Compound	System	Method	net intrinsic atomic orbital charge of the outer-sphere water molecules [e]
[Ru(C5H8NO2)(H2O)4]²⁺(aq)	octahedral, doublet, ligand bound by 1 amine N and 1 carboxyl O; ligand, in any protonation state: L-prolinate	ωB97M-V/SMD//B3LYP-D4 with 12 explicit outer waters	0.59
[Bi(NH3)6(H2O)2]³⁺ in aqueous solution	dodecahedral geometry, singlet state	ωB97M-V/SMD//B3LYP-D4 with 12 explicit outer waters	0.32